| crystal | functional | d_TS(Rh-C), breaking bond [angstrom] | magnitude of the imaginary vibrational wavenumber at the saddle point, slab kept rigid [cm⁻¹] | q_Bader(ads) at the TS [e] | ZPE difference between transition state and initial state [eV] |
|---|---|---|---|---|---|
| RhO(CH2CHCH2)* dissociation into RhO* and CH2CHCH2* on Rh(111) | rev-vdW-DF2 | 2.95 | 111 | -0.52 | -0.07 |